[r2SCAN+D3(BJ)] SeO2 [P42/mbc], +2.25% shear strain between [110] and [001]: median energy of optical transitions = 7.221 eV, strain energy per atom = 0.148 meV per atom, shear stress σs = 0.174 GPa
[PBEsol+DMFT] Ni₂MnAs [P4/mmm, tetragonal], -2.4% biaxial strain in the (001) plane: calculated band gap = 0.00 eV
[EAM (force field)] W3Co3Al2 [R32]: bulk modulus K = 178 GPa
[WC] ordered W₀.₅Mo₀.₅S₁.₅Te₀.₅, two-dimensional structure, +0.8% biaxial strain in its plane (remark: doubtful): conduction band minimum below the vacuum level = 4.66 eV
[HSE06 hybrid DFT] TlSe-type In₀.₅Ga₀.₅Te [I4/mcm, tetragonal], +3% uniaxial strain along [100]: calculated minimum direct band gap = 0.321 eV
[HSE06 hybrid DFT] Al₂Zn₃Se₆ [R3, rhombohedral]: unit-cell parameter a = 6.905 angstrom, cell length c = 19.35 angstrom, density = 4.513 g/cm3, mean NN distance = 2.398 angstrom
[AM05] Fe₂WNb₃ [P4/mmm, tetragonal]: DOS near EF (about ±0.2 eV) = 0.936 states/eV per atom, DOS spin polarization near EF = 27.02 %, highest spin moment of any atom = 1.082 μB
[GGA-PBEsol] Pt₃Zr [Pm3̄m, cubic], on the lattice of LaPt3: DOS near EF (about ±0.2 eV) = 0.248 states/eV per atom, ⟨vF⟩ = 2.855 10⁵ m/s
[HSE06 hybrid DFT] YLaO₃ [R3̄, rhombohedral], R-3 order with 56% unlike pairs (remark: doubtful: a label or description may not fit the structure that was computed): total energy with respect to the R3̄ configuration with 61% unlike-atom pairs = -5.450 meV per atom
[HISS] PtTiHfS₆ [Cm, monoclinic]: calculated band gap = 1.86 eV
[TPSS] InNiTlF₆ [P312, trigonal] (remark: doubtful: it includes the strain energy of another functional's geometry): enthalpy of formation = -2.10 eV/atom
[PET-MAD-S 1.6 (machine-learned potential)] GaIn₂P₂As [Cm, monoclinic]: Debye temperature from elastic wave velocities = 303.0 K
[HSE06+D3] C10H22 [P-1]: electron effective mass m* = 2.52 m_e
[GGA-PBEsol] AlTa₅ [C2/m, monoclinic]: Debye temperature from elastic wave velocities = 260.5 K
[HSE06 hybrid DFT] TbNaO₂ [Imma, orthorhombic]: total magnetic moment per atom = 1.50 μB/atom
[rVV10] ZrSHCl [R3m]: electron effective mass m* = 0.97 m_e
[r2SCAN meta-GGA] AgIn2BiSe2 [I-4m2]: shear modulus (VRH average) = 13.99 GPa, E_VRH = 37.98 GPa, elastic tensor component C11 = 71.61 GPa, elastic tensor component C12 = 26.40 GPa, elastic tensor component C13 = 37.85 GPa, elastic tensor component C33 = 52.13 GPa
[GGA-PBEsol] ordered Mg₀.₅Cd₀.₅Te [P3̄m1, trigonal]: elastic tensor component C33 = 90.41 GPa, elastic tensor component C44 = 10.32 GPa, Poisson's ratio from the Hill-averaged bulk and shear moduli = 0.377, longitudinal sound speed in the polycrystalline material = 3.409 km s⁻¹, aggregate shear-wave velocity VS = 1.513 km s⁻¹, Debye temperature from elastic wave velocities = 170.3 K
[AM05] UCo2Ni2Pb [Imm2]: highest spin moment of any atom = 0.000 μB
[GGA-PBEsol] WLaO₄ [Cmmm, orthorhombic]: DOS near EF (about ±0.2 eV) = 0.386 states/eV per atom, shear modulus (VRH average) = 49.93 GPa, E_VRH = 136.7 GPa, Poisson's ratio from the Hill-averaged bulk and shear moduli = 0.369, longitudinal sound speed in the polycrystalline material = 5.656 km s⁻¹, aggregate shear-wave velocity VS = 2.580 km s⁻¹
[BLYP] ZnPdLa₂Sb₂O₂ [P4̄m2, tetragonal]: DOS near EF (about ±0.2 eV) = 0.295 states/eV per atom
[MVS] TiIrCuAl5 [P3m1], +3% biaxial strain in the (0001) plane, other dimensions held: DOS near EF (about ±0.2 eV) = 0.482 states/eV per atom
[HSE06 hybrid DFT] AgNb₃ [P4/nmm, tetragonal]: V/N = 17.8 Å3/atom
[GGA-PBEsol] Ni₂PdPtFe₄ [Cmmm, orthorhombic]: total magnetic moment per atom = 1.60 μB/atom
[MS-B86bl] C₆H₆BIO₂ [P1̄, triclinic], at 0.5 GPa: calculated minimum direct band gap = 3.631 eV
[GGA-PBEsol] AlInS₃ [Pm3̄m, cubic]: V/N = 19.7 Å3/atom
[HISS] BiIn₂Se [P4/mmm, tetragonal]: lowest ω_opt(Γ) (< 0 if imaginary) = -55.63 1/cm
[MACE-MPA-0 (machine-learned potential)] Li2Ta2SeS3 [P3m1]: lowest ω_opt(Γ) (< 0 if imaginary) = 36.32 1/cm
[HSE06 hybrid DFT] SrEu4Ag5 [P4/mmm]: DOS spin polarization near EF = 24.33 %, highest spin moment of any atom = 7.152 μB
[GGA-PBEsol] Zr4P [Pm-3m]: enthalpy of formation = -0.32 eV/atom
[HSE06 hybrid DFT] Ti₆Ta [I4/mmm, tetragonal]: calculated band gap = 0.00 eV
[PBEsol0] PbTe [P6₃/mmc, hexagonal], -1% uniaxial strain along [0001]: calculated minimum direct band gap = 0.950 eV, median energy of optical transitions = 3.260 eV [observed: unstrained PbTe (rocksalt, Fm-3m): smallest direct gap 0.32 eV (300 K)]